Simulation summary

crystal	system	theory	remark	s-like net spin within the atom's PAW radius [electrons]	p-projected spin density integrated over the atomic PAW sphere [electrons]	local d spin magnetization in the PAW sphere [electrons]
reduced-density amorphous InGaZnO4 (ρ = 5.53 g cm⁻³)	In atom (neighbours O at 2.17, 2.17, 2.20, 2.22, 2.29 and 2.31 Å; nearest metal Zn at 3.04 Å; 4.66 Å from the defect) at an O vacancy (charge +1; the missing O was bonded to 1 Ga and 2 Zn; nearest metals Ga at 1.6 Å, Zn at 1.9 Å, Ga at 3.0 Å, Zn at 3.2 Å and Ga at 3.7 Å)	LAK on r2SCAN geometries	a learned potential made the glass; this form is never the stable one in HSE06	0.001	0.000	0.000